DFT results

## YLaGeI<sub>2</sub>, freestanding sheet, +0.75% biaxial strain in its plane
HSE06@PBE results
computed band gap E<sub>g</sub>: 0.80 eV

## Os (space group P63/mmc), at 4 GPa
PBEsol results
D(E) averaged from about 0.2 eV below to about 0.2 eV above E<sub>F</sub>: 0.563 states/eV per atom
average Fermi velocity: 8.103 10⁵ m/s

## In<sub>2</sub>MgLi (space group F-43m, #216)
revPBE results
mean atomic volume: 24.2 A^3/atom

## Sn<sub>2</sub>SbTaO<sub>6</sub> (space group Pmm2, #25)
r2SCAN results
remark: doubtful: it includes the strain energy of another functional's geometry
ΔH<sub>f</sub>: -1.58 eV/atom

## LuScO3 (space group R3m), on the lattice of InScO3
HSE06 results
computed band gap E<sub>g</sub>: 4.78 eV

## GaSb (space group Immm)
PBE results
D(E) averaged from about 0.2 eV below to about 0.2 eV above E<sub>F</sub>: 0.419 states/eV per atom
average Fermi velocity: 11.58 10⁵ m/s
G<sub>H</sub>: 28.65 GPa
modulus of elasticity (Hill average): 72.66 GPa
experiment: GaSb (phase not stated): shear modulus 34.2 GPa (isotropic average); GaSb (sphalerite, F-43m): Young's modulus 76 GPa

## FeLiTl<sub>2</sub>F<sub>6</sub> (space group P-3m1, #164)
PBE results
volumetric mass density: 5.936 g cm⁻³
mean nearest-neighbour (NN) spacing: 2.188 Å
lattice parameter a: 6.056 Å
lattice constant c: 5.158 Å
average distance from the Tl site to its 12 nearest neighbors: 3.142 Å

## NbV<sub>2</sub>TiO<sub>8</sub> (space group C2/m, #12)
PBE results
lattice parameter a: 9.342 Å
b: 5.918 Å
lattice constant c: 4.673 Å
volumetric mass density: 4.765 g cm⁻³
mean nearest-neighbour (NN) spacing: 1.962 Å
angle β between the conventional lattice vectors a and c: 90.35 degrees

## Al<sub>3</sub>GaAs<sub>3</sub>Sb (space group R3m, #160)
GW (G₀W₀@PBEsol) results
computed band gap E<sub>g</sub>: 1.14 eV

## CoRuSi<sub>2</sub> (space group P2<sub>1</sub>, #4)
PBEsol results
mean atomic volume: 11.9 A^3/atom

## TiZrPbSrO<sub>6</sub> (space group F-43m, #216)
PBE results
remark: doubtful
m<sub>h</sub>* (harmonic average over directions): 1.508 m_0

## HfTiZr2O8 (space group I-42m), +1.5% biaxial strain in the (001) plane
revTPSS results
computed band gap E<sub>g</sub>: 3.50 eV